{"formula": "Bi2Ba4O", "sg": "I4mm", "xc": "r2SCAN+rVV10", "r2SCAN-BTE κ_l ∥ a at 300 K [W/m·K]": 1.61, "b-axis lattice thermal conductivity at 300 K from the Boltzmann transport equation with r2SCAN [W/m·K]": 1.61, "lattice contribution to the c-axis thermal conductivity at 300 K from Boltzmann transport theory at the r2SCAN level [W/m·K]": 0.79, "phonon mean free path at 50% cumulative lattice thermal conductivity at 300 K (BTE, r2SCAN) [nm]": 15.3, "direction-averaged phonon thermal conductivity of the isotopically pure crystal at 300 K from the Boltzmann transport equation with r2SCAN [W/m·K]": 1.33, "4-phonon to total scattering rate ratio for heat-carrying modes (phonon BTE, r2SCAN, 300 K) [%]": 12.0}
{"formula": "AlCdSbSe", "sg": "Pmn2_1", "xc": "G₀W₀@r2SCAN", "calculated smallest vertical QP gap minus fundamental QP gap (G₀W₀ without e–h interaction) [eV]": 0.00}